Within r2SCAN+rVV10, the reaction Ru(acac)2(CO)2 → Ru(acac)2(CO)* + CO (Ru(acac)2(CO)2 = bis(acetylacetonato)dicarbonylruthenium) at a full inhibitor layer of bis(dimethylamino)dimethylsilane (bound by SiMe2(NMe2)2 + H* → SiC4H12N* + C2H7N; 2.1 per nm²), less one molecule per cell, on amorphous SiO2 with 4.1 OH per nm² (1.45 nm² cell) (remark: an unconfirmed saddle; one patch of a glass that a learned potential made; the reference layer relaxed to a lower form; the slab has a lower form) is found to have a TS bond length of the reacting Ru–O pair of 3.21 angstrom and a TS bond length of the reacting Ru–C pair of 3.50 angstrom.